Computed values

Task: estimate the DFT (r2SCAN) result for the (100) surface of CsN3O4 in Pca21 (ending in O over Cs and N).
Answer: surface energy per unit area 0.14 J/m²

Task: estimate the DFT (r2SCAN) result for the (100) surface of Cu2CdGeSe2S2 in C2 (ending in half a plane of Cu over SeS).
Answer: surface energy per unit area 0.34 J/m²

Q: What does r²SCAN+rVV10 give for a (011)-oriented surface of Cs₂Mn₃Te₄ in Ibam, No. 72 (terminated by Mn over Te)?
A: The surface energy per unit area is 0.47 J/m².

Q: What does DFT (r2SCAN) give for a (001)-oriented surface of scheelite-type gadolinium orthovanadate (terminated by 2 O over GdV)?
A: The surface energy per unit area is 0.82 J/m².

Q: What does DFT (r2SCAN) give for the (11-1) surface of LaMoO4F in C2/m (ending in O over MoO and O)?
A: The surface energy per unit area is 0.55 J/m².

Q: What does DFT (r2SCAN) give for a (100)-oriented surface of PtVO₄ in I4₁md, No. 109 (terminated by O over PtVO₂)?
A: The surface energy per unit area is 0.81 J/m².

Q: What does r²SCAN+rVV10 give for the (10-1) surface of Ca6As3P in P21/c (ending in 2 Ca over Ca)?
A: The surface energy per unit area is 0.81 J/m².

Task: estimate the DFT (r2SCAN) result for a (0001)-oriented surface of ScIr₃Si₇ in R3̄c, No. 167 (terminated by half a plane of Sc over 3 Si).
Answer: surface energy per unit area 1.78 J/m²

Task: estimate the DFT (r2SCAN) result for the (100) surface of GdLuO3 in Pnma (ending in 2 O over GdO).
Answer: surface energy per unit area 1.31 J/m²

Task: estimate the DFT (r2SCAN) result for a (010)-oriented surface of SrIrIn₂ in Cmcm, No. 63 (terminated by Sr over 2 In).
Answer: surface energy per unit area 0.73 J/m²

Q: What does r²SCAN+rVV10 give for the (100) surface of Mg3CdTe4 in P-43m (ending in half a plane of Mg over 2 Te)?
A: The surface energy per unit area is 0.62 J/m².

Q: What does DFT (r2SCAN) give for the (102) surface of Ba2TmCu3O6 in P4/mmm (ending in half a plane of Tm over O)?
A: The surface energy per unit area is 1.19 J/m².

Task: estimate the DFT (r2SCAN) result for a (001)-oriented surface of orthorhombic nickel monogermanide in Pnma, No. 62 (terminated by Ge over Ni).
Answer: surface energy per unit area 1.46 J/m²

In experiments on NaBr (Fm-3m), the surface energy is 0.178 J/m² ((001) face, extrapolated to 0 K, cleavage or contact angle).
Task: estimate the r²SCAN+rVV10 result for a (110)-oriented surface of rock-salt sodium bromide (terminated by NaBr over NaBr).
Answer: surface energy per unit area 0.40 J/m²

Task: estimate the DFT (r2SCAN) result for a (101)-oriented surface of Sc₂Zr₃C₄ in C2/m, No. 12 (terminated by Sc₂Zr₃C₄ over Sc₂Zr₃C₄).
Answer: surface energy per unit area 1.53 J/m²

Q: What does DFT (r2SCAN) give for a (101̄1)-oriented surface of Sr₃Ag₂ in R3̄, No. 148 (terminated by Ag over Sr and Sr)?
A: The surface energy per unit area is 0.46 J/m².

Task: estimate the DFT (r2SCAN) result for a (001)-oriented surface of Ca₃Ga₂O₆ in I4/mmm, No. 139 (terminated by O over Ca).
Answer: surface energy per unit area 1.05 J/m²

Task: estimate the DFT (r2SCAN) result for a (100)-oriented surface of Zr₈Pd₃Zn in P4/mmm, No. 123 (terminated by half a plane of Zr₄Pd₂ over Zr₄PdZn).
Answer: surface energy per unit area 2.04 J/m²

Task: estimate the DFT (r2SCAN) result for the (111) surface of La3AlC in Pm-3m (ending in half a plane of C over La3Al).
Answer: surface energy per unit area 0.82 J/m²

Q: What does DFT (r2SCAN) give for a (110)-oriented surface of pyrochlore bismuth iridate (terminated by half a plane of BiIr over 2 O)?
A: The surface energy per unit area is 1.26 J/m².

Task: estimate the DFT (r2SCAN) result for a (100)-oriented surface of orthorhombic barium metasilicate (terminated by SiO over Ba₂O₄).
Answer: surface energy per unit area 1.03 J/m²

Task: estimate the r²SCAN+rVV10 result for a (001)-oriented surface of BaWS₄ in P2₁/c, No. 14 (terminated by S over S and S).
Answer: surface energy per unit area 0.25 J/m²

Q: What does DFT (r2SCAN) give for the (103) surface of BaMg2Pt2 in I4/mmm (ending in Mg over Pt)?
A: The surface energy per unit area is 0.83 J/m².

Q: What does DFT (r2SCAN) give for a (110)-oriented surface of SrMg₂MnN₄ in Pmn2₁, No. 31 (terminated by Sr over N)?
A: The surface energy per unit area is 1.12 J/m².